DFT results

compound; space group; system; method; result
tetragonal Fe2 O9 Sr3 Zr1; P4/mmm, No. 123; -; PBEsol+DMFT; calculated bandgap energy 0.00 eV
monoclinic Co1 Ni1 Si2 Zr2; C2/m, No. 12; uniaxial strain ε = -0.75% along [100]; GGA-PBEsol; mean atomic volume 14.4 Å³/atom
cubic Cu1 Pd1 Sc2; Fm-3m, No. 225; -; WC; "density of electronic states g(E) within roughly 0.2 eV on either side of the Fermi level 0.745 states/eV per atom; average vF 4.849 10⁵ m/s"
CsMnCl3; Pm-3m; +3% biaxial strain in the (001) plane, other dimensions held; HSE06 hybrid DFT; total magnetic moment per atom 0.00 μB/atom
tetragonal Ir1 Ti5 W4; P4/mmm, No. 123; -; PET-OMAD-S (machine-learned potential); lowest ω_opt(Γ) (< 0 if imaginary) 42.52 cm^-1
cesium sodium scandium chloride double perovskite; Fm-3m, No. 225; -; PET-MAD-S 1.6 (machine-learned potential); mean atomic volume 28.9 Å³/atom
Hf2Pt3Ru3; Pmmm; -; MACE-MPA-0 (machine-learned potential); E_form -0.69 eV per atom
tetragonal Br5 Cl1 Cs2 Ge1; I4mm, No. 107; -; PET-OMat-S (machine-learned potential); "modulus of rigidity (Hill average) 3.75 GPa; polycrystalline Young's modulus (Hill) 9.68 GPa; elastic constant C11 13.07 GPa; elastic constant C12 4.12 GPa; elastic constant C13 5.94 GPa; elastic constant C33 11.62 GPa"
trigonal Co2 Mg3; P-3m1, No. 164; -; rMS-RPBEl; total magnetic moment per atom 0.58 μB/atom
Ni3Zn3Ga2; Pmmm; -; DFT-LDA; calculated bandgap energy 0.00 eV
In4GaB2P7; Imm2; +2% biaxial strain in the (010) plane; HSE06 hybrid DFT; calculated bandgap energy 1.08 eV
triclinic Ge1 Hg3 O4; P1, No. 1; (100) biaxial strain, ε = -0.75%; rev-vdW-DF2; mean atomic volume 17.7 Å³/atom